Simulation summary

crystal  space group  method  result
Ag₂HfMgSe₄  No. 164  DFT (PBEsol)  D(E) averaged from about 0.2 eV below to about 0.2 eV above EF 0.451 states/eV per atom
BaO₉Pb₂Zr₃  No. 38  DFT (PBEsol)  unit-cell parameter a 12.45 angstrom; lattice constant b 5.881 angstrom; unit cell dimension c 5.968 angstrom; mass per unit volume 7.370 g/cm3; average nearest-neighbor distance 2.141 angstrom; shortest Pb nearest-neighbour distance 2.354 angstrom